First-principles data

BEEF-vdW gives tetragonal AlRh2Ta [P4/mmm, No. 123] (under uniaxial strain of -3% in the [110] direction) an electronic density of states near the Fermi level (within about 0.2 eV) of 0.517 states/eV per atom, an average band velocity magnitude at E_F of 5.801 10⁵ m/s, an E_strained − E_unstrained of 9.257 meV/atom and an applied uniaxial stress (σ > 0 for tension) of -6.365 GPa.
BEEF-vdW predicts that tetragonal AgCu3Pd2 [P4/mmm, No. 123] has a volume per atom of 14.5 Å³ per atom.
GAM predicts that monoclinic O5VW [Cm, No. 8] has a net magnetic moment μ of 0.14 Bohr magnetons per atom.
PET-OMat-S (machine-learned potential) gives NbCoCu4 [F-43m] a bulk modulus B of 164 GPa.